First-principles data

tetragonal AlPdMg2 (#123)
functional: DFT-LDA
mean density of states in a window of roughly ±0.2 eV centred on E_F: 0.349 states/eV per atom
Fermi velocity averaged over the Fermi surface: 9.116 10⁵ m/s

monoclinic C7H5F2NO (#4), at 2 GPa
functional: r²SCAN+D3(BJ)
lowest Γ-point phonon frequency excluding acoustic modes (imaginary reported as negative): 68.13 cm^-1

tetragonal SnZn2Se4 (#82)
functional: PBE0
calculated direct band gap: 2.364 eV

rhombohedral NdHI2 (#160), same cell size and shape as LaHI2
functional: HSE06+D3(BJ)
total magnetic moment per atom: 0.75 Bohr magnetons per atom

monoclinic Au2Cs3I (#15)
functional: PET-MAD-S 1.6 (machine-learned potential)
bulk modulus: 9 GPa

monoclinic Bi2Sn3Se3Te3 (#12)
functional: r2SCAN meta-GGA
volume per atom: 31.2 A^3/atom

chalcopyrite AlAgS2, +2% (100) biaxial strain, out-of-plane dimension fixed
functional: AM05
elastic strain energy: 7.203 meV atom⁻¹
average in-plane normal stress (+ tensile, − compressive): 2.744 GPa

BaCaGeS4 (P21/m)
functional: DSH
energy at which optical absorption first reaches 10 per micrometre: 5.204 eV
589 nm reflectivity: 13.52 %
index of refraction at 589 nm: 2.163
k (589 nm): 0.000
index of refraction at 193 nm: 3.088
k (193 nm): 0.792

monoclinic Pt5S (#12)
functional: HSE06 hybrid DFT
calculated energy band gap: 0.00 eV

monoclinic SnPd2Ag3 (#5)
functional: GGA-PBEsol
volume per atom: 16.6 A^3/atom

tetragonal In2ZnSe4 (#111)
functional: r2SCAN meta-GGA
remark: without LO-TO splitting
top zone-centre optical mode: 214 cm^-1

orthorhombic Cd3Pb2SeTe4 (#71)
functional: r2SCAN meta-GGA
volume per atom: 29.8 A^3/atom

trigonal SnY3Mg2 (#164), same cell size and shape as Mg2Y3Al
functional: GGA-PBEsol
mean density of states in a window of roughly ±0.2 eV centred on E_F: 0.736 states/eV per atom
G_VRH: 30.47 GPa
Young's modulus (Voigt–Reuss–Hill average): 78.22 GPa
elastic stiffness c11: 121.7 GPa
elastic stiffness c12: 38.76 GPa
elastic stiffness c13: 21.59 GPa

rhombohedral GaIn3BP5 (#160)
functional: HSE06 hybrid DFT
calculated energy band gap: 0.50 eV

rhombohedral CrGaInScO6 (#146)
functional: r²SCAN+rVV10
total magnetic moment per atom: 0.30 Bohr magnetons per atom

AlRhH6 (R-3m)
functional: MS0
volume per atom: 6.7 A^3/atom